DFT results

Crystal  Space group  System  Theory  Remark  Result
SmIrSi3  I4mm  holes  r2SCAN + SOC  The undoped crystal's own electrons and holes change the coefficient by 10 μV/K or more up to 10²¹ per cm³ at 300 K, up to 10²¹ at 600 K and up to 10²¹ at 900 K, and the second set's often at heavier doping and lower temperature too. Those values hang on the overlap, and on giving electrons and holes the same relaxation time. In the DFT code and without spin-orbit coupling, HSE06 gives these bands no gap  Seebeck coefficient (1e+18 cm⁻³ doping, 900 K) 5 μV/K; Seebeck coefficient (1e+19 cm⁻³ doping, 900 K) 5 μV/K; Seebeck coefficient (1e+20 cm⁻³ doping, 900 K) 6 μV/K; Seebeck coefficient (1e+21 cm⁻³ doping, 900 K) 7 μV/K
TeO3  R-3c  hole transport  HSE06 + SOC  -  Seebeck coefficient (1e+18 cm⁻³ doping, 900 K) 862 μV/K; Seebeck coefficient (1e+19 cm⁻³ doping, 900 K) 664 μV/K; Seebeck coefficient (1e+20 cm⁻³ doping, 900 K) 465 μV/K; Seebeck coefficient (1e+21 cm⁻³ doping, 900 K) 268 μV/K
Bi2TiO5  Pnma  n-type carriers  r2SCAN + SOC  -  Seebeck coefficient (1e+18 cm⁻³ doping, 900 K) -756 μV/K; Seebeck coefficient (1e+19 cm⁻³ doping, 900 K) -558 μV/K; Seebeck coefficient (1e+20 cm⁻³ doping, 900 K) -360 μV/K; Seebeck coefficient (1e+21 cm⁻³ doping, 900 K) -164 μV/K
CaCrO4  Cmcm  electrons  r2SCAN + SOC  -  Seebeck coefficient (1e+18 cm⁻³ doping, 900 K) -873 μV/K; Seebeck coefficient (1e+19 cm⁻³ doping, 900 K) -675 μV/K; Seebeck coefficient (1e+20 cm⁻³ doping, 900 K) -476 μV/K; Seebeck coefficient (1e+21 cm⁻³ doping, 900 K) -278 μV/K
YCuMgTe3  P2_1/m  hole transport  HSE06 + SOC  -  Seebeck coefficient (1e+18 cm⁻³ doping, 900 K) 506 μV/K; Seebeck coefficient (1e+19 cm⁻³ doping, 900 K) 374 μV/K; Seebeck coefficient (1e+20 cm⁻³ doping, 900 K) 189 μV/K; Seebeck coefficient (1e+21 cm⁻³ doping, 900 K) 60 μV/K
ZrOS  P2_13  hole transport  HSE06 + SOC  -  Seebeck coefficient (1e+18 cm⁻³ doping, 900 K) 725 μV/K; Seebeck coefficient (1e+19 cm⁻³ doping, 900 K) 527 μV/K; Seebeck coefficient (1e+20 cm⁻³ doping, 900 K) 333 μV/K; Seebeck coefficient (1e+21 cm⁻³ doping, 900 K) 158 μV/K
fluorite CeO2  -  n-type carriers  HSE06 + SOC  The electrons are so heavy that they may hop rather than move in bands, which the calculation assumes  Seebeck coefficient (1e+18 cm⁻³ doping, 900 K) -941 μV/K; Seebeck coefficient (1e+19 cm⁻³ doping, 900 K) -742 μV/K; Seebeck coefficient (1e+20 cm⁻³ doping, 900 K) -544 μV/K; Seebeck coefficient (1e+21 cm⁻³ doping, 900 K) -345 μV/K
Cu4TiS4  I-42m  n-type carriers  r2SCAN + SOC  -  Seebeck coefficient (1e+18 cm⁻³ doping, 900 K) -772 μV/K; Seebeck coefficient (1e+19 cm⁻³ doping, 900 K) -578 μV/K; Seebeck coefficient (1e+20 cm⁻³ doping, 900 K) -381 μV/K; Seebeck coefficient (1e+21 cm⁻³ doping, 900 K) -196 μV/K
diopside-type CaMgGe2O6  -  hole transport  HSE06 + SOC  -  Seebeck coefficient (1e+18 cm⁻³ doping, 900 K) 800 μV/K; Seebeck coefficient (1e+19 cm⁻³ doping, 900 K) 602 μV/K; Seebeck coefficient (1e+20 cm⁻³ doping, 900 K) 404 μV/K; Seebeck coefficient (1e+21 cm⁻³ doping, 900 K) 208 μV/K
Sr3Sc(BO3)3  R-3  hole transport  r2SCAN + SOC  The holes are so heavy that they may hop rather than move in bands, which the calculation assumes  Seebeck coefficient (1e+18 cm⁻³ doping, 900 K) 837 μV/K; Seebeck coefficient (1e+19 cm⁻³ doping, 900 K) 639 μV/K; Seebeck coefficient (1e+20 cm⁻³ doping, 900 K) 440 μV/K; Seebeck coefficient (1e+21 cm⁻³ doping, 900 K) 240 μV/K
TaIrSi  Pnma  electrons  HSE06 + SOC  -  Seebeck coefficient (1e+18 cm⁻³ doping, 900 K) -8 μV/K; Seebeck coefficient (1e+19 cm⁻³ doping, 900 K) -8 μV/K; Seebeck coefficient (1e+20 cm⁻³ doping, 900 K) -9 μV/K; Seebeck coefficient (1e+21 cm⁻³ doping, 900 K) -15 μV/K
ZnIn2SeS3  P1  hole transport  HSE06 + SOC  -  Seebeck coefficient (1e+18 cm⁻³ doping, 900 K) 703 μV/K; Seebeck coefficient (1e+19 cm⁻³ doping, 900 K) 506 μV/K; Seebeck coefficient (1e+20 cm⁻³ doping, 900 K) 315 μV/K; Seebeck coefficient (1e+21 cm⁻³ doping, 900 K) 158 μV/K
ordered Hf0.875Ti0.125O2  P-1  hole transport  r2SCAN + SOC  -  Seebeck coefficient (1e+18 cm⁻³ doping, 900 K) 774 μV/K; Seebeck coefficient (1e+19 cm⁻³ doping, 900 K) 575 μV/K; Seebeck coefficient (1e+20 cm⁻³ doping, 900 K) 377 μV/K; Seebeck coefficient (1e+21 cm⁻³ doping, 900 K) 178 μV/K
Ba3WO6  R-3  hole transport  r2SCAN + SOC  The holes are so heavy that they may hop rather than move in bands, which the calculation assumes  Seebeck coefficient (1e+18 cm⁻³ doping, 900 K) 882 μV/K; Seebeck coefficient (1e+19 cm⁻³ doping, 900 K) 684 μV/K; Seebeck coefficient (1e+20 cm⁻³ doping, 900 K) 486 μV/K; Seebeck coefficient (1e+21 cm⁻³ doping, 900 K) 288 μV/K
Y3AlO6  Cmc21  holes  HSE06 + SOC  -  Seebeck coefficient (1e+18 cm⁻³ doping, 900 K) 753 μV/K; Seebeck coefficient (1e+19 cm⁻³ doping, 900 K) 554 μV/K; Seebeck coefficient (1e+20 cm⁻³ doping, 900 K) 356 μV/K; Seebeck coefficient (1e+21 cm⁻³ doping, 900 K) 162 μV/K
ZnBeSe2  Pmn2_1  n-type carriers  HSE06 + SOC  -  Seebeck coefficient (1e+18 cm⁻³ doping, 900 K) -641 μV/K; Seebeck coefficient (1e+19 cm⁻³ doping, 900 K) -449 μV/K; Seebeck coefficient (1e+20 cm⁻³ doping, 900 K) -286 μV/K; Seebeck coefficient (1e+21 cm⁻³ doping, 900 K) -145 μV/K
Mg3MoN4  C2/m  holes  r2SCAN + SOC  -  Seebeck coefficient (1e+18 cm⁻³ doping, 900 K) 657 μV/K; Seebeck coefficient (1e+19 cm⁻³ doping, 900 K) 460 μV/K; Seebeck coefficient (1e+20 cm⁻³ doping, 900 K) 267 μV/K; Seebeck coefficient (1e+21 cm⁻³ doping, 900 K) 114 μV/K
BaZnF4  Cmc2_1  hole transport  HSE06 + SOC  -  Seebeck coefficient (1e+18 cm⁻³ doping, 900 K) 864 μV/K; Seebeck coefficient (1e+19 cm⁻³ doping, 900 K) 666 μV/K; Seebeck coefficient (1e+20 cm⁻³ doping, 900 K) 467 μV/K; Seebeck coefficient (1e+21 cm⁻³ doping, 900 K) 266 μV/K
half-Heusler ZrPdSn  -  hole transport  r2SCAN + SOC  The undoped crystal's own electrons and holes change the coefficient by 10 μV/K or more up to 10¹⁹ per cm³ at 600 K and up to 10²⁰ at 900 K, and the second set's often at heavier doping and lower temperature too. Those values, of which some even have their sign reversed, hang on the gap, and on giving electrons and holes the same relaxation time. HSE06 gives these bands a gap of 0.63 eV  Seebeck coefficient (1e+18 cm⁻³ doping, 900 K) -66 μV/K; Seebeck coefficient (1e+19 cm⁻³ doping, 900 K) 117 μV/K; Seebeck coefficient (1e+20 cm⁻³ doping, 900 K) 318 μV/K; Seebeck coefficient (1e+21 cm⁻³ doping, 900 K) 153 μV/K
half-Heusler ThRhSb  -  hole transport  HSE06 + SOC  -  Seebeck coefficient (1e+18 cm⁻³ doping, 900 K) 680 μV/K; Seebeck coefficient (1e+19 cm⁻³ doping, 900 K) 519 μV/K; Seebeck coefficient (1e+20 cm⁻³ doping, 900 K) 332 μV/K; Seebeck coefficient (1e+21 cm⁻³ doping, 900 K) 181 μV/K
LaAu3Sc4O12  Im-3  electrons  HSE06 + SOC  -  Seebeck coefficient (1e+18 cm⁻³ doping, 900 K) -784 μV/K; Seebeck coefficient (1e+19 cm⁻³ doping, 900 K) -586 μV/K; Seebeck coefficient (1e+20 cm⁻³ doping, 900 K) -388 μV/K; Seebeck coefficient (1e+21 cm⁻³ doping, 900 K) -197 μV/K
Hg3S2F2  I2_13  n-type carriers  HSE06 + SOC  -  Seebeck coefficient (1e+18 cm⁻³ doping, 900 K) -501 μV/K; Seebeck coefficient (1e+19 cm⁻³ doping, 900 K) -305 μV/K; Seebeck coefficient (1e+20 cm⁻³ doping, 900 K) -131 μV/K
Sr2ZnAs2  Cmc21  electrons  r2SCAN + SOC  The undoped crystal's own electrons and holes change the coefficient by 10 μV/K or more up to 10¹⁸ per cm³ at 900 K, and the second set's often at heavier doping and lower temperature too. Those values hang on the gap, and on giving electrons and holes the same relaxation time. r2SCAN usually makes a gap too narrow. HSE06 gives these bands a gap of 1.12 eV  Seebeck coefficient (1e+18 cm⁻³ doping, 900 K) -461 μV/K; Seebeck coefficient (1e+19 cm⁻³ doping, 900 K) -287 μV/K; Seebeck coefficient (1e+20 cm⁻³ doping, 900 K) -154 μV/K
BaNiO3-type BaZrSe3  -  hole transport  r2SCAN + SOC  The undoped crystal's own electrons and holes change the coefficient by 10 μV/K or more up to 10¹⁹ per cm³ at 300 K, up to 10²⁰ at 600 K and up to 10²⁰ at 900 K, and the second set's often at heavier doping and lower temperature too. Those values hang on the gap, and on giving electrons and holes the same relaxation time. r2SCAN can close a real gap. HSE06 gives these bands a gap of 0.02 eV  Seebeck coefficient (1e+18 cm⁻³ doping, 900 K) 5 μV/K; Seebeck coefficient (1e+19 cm⁻³ doping, 900 K) 12 μV/K; Seebeck coefficient (1e+20 cm⁻³ doping, 900 K) 79 μV/K; Seebeck coefficient (1e+21 cm⁻³ doping, 900 K) 155 μV/K